monoclinic Ca2Pt2Zn3 [C2/m, #12]
functional: r²SCAN
unscreened Drude plasma frequency ħω_p: 4.77 eV
minimum unscreened plasma energy over polarizations: 3.82 eV
lowest plasmon frequency: 11.77 eV
negative of the ratio of the real to the imaginary part of the permittivity at 633 nm: 1.1
solar-weighted absorptance of an optically thick sample: 34 %
luminous transmittance of a 10 nm thick film: 44 %

orthorhombic DyNiGa2 [Cmcm, #63]
functional: r²SCAN
unscreened Drude plasma frequency ħω_p: 4.01 eV
minimum unscreened plasma energy over polarizations: 3.17 eV
lowest plasmon frequency: 14.50 eV
negative of the ratio of the real to the imaginary part of the permittivity at 633 nm: 0.28
solar-weighted absorptance of an optically thick sample: 44 %
luminous transmittance of a 10 nm thick film: 27 %

rhombohedral La4PtAg2In [R-3m, #166]
functional: r²SCAN
unscreened Drude plasma frequency ħω_p: 3.45 eV
minimum unscreened plasma energy over polarizations: 3.13 eV
lowest plasmon frequency: 11.21 eV
negative of the ratio of the real to the imaginary part of the permittivity at 633 nm: 0.07
solar-weighted absorptance of an optically thick sample: 42 %
luminous transmittance of a 10 nm thick film: 27 %

tetragonal ZnGaSn2 [P4/mmm, #123]
functional: r²SCAN
unscreened Drude plasma frequency ħω_p: 10.60 eV
minimum unscreened plasma energy over polarizations: 10.04 eV
lowest plasmon frequency: 13.37 eV
negative of the ratio of the real to the imaginary part of the permittivity at 633 nm: 2.3
solar-weighted absorptance of an optically thick sample: 11 %
luminous transmittance of a 10 nm thick film: 10 %